crystal, system, functional, remark, lower principal strain of the bottom electrode to fit the film (positive if tensile) [%], higher principal strain of the bottom electrode to fit the film (positive if tensile) [%], lower principal strain of the top electrode to fit the film (positive if tensile) [%], higher principal strain of the top electrode to fit the film (positive if tensile) [%]
shorted capacitor of wurtzite Al0.67Sc0.33N (0001) on Pt(111) and under Ti-ended TiN(111), "8 cation planes thick, ordered alloy with zigzag chains of the rarer cation, fcc Pt and rock-salt TiN strained to fit the film, abrupt single-domain model", r2SCAN+rVV10, not checked against measurements, 1.3, 1.8, -5.6, -5.1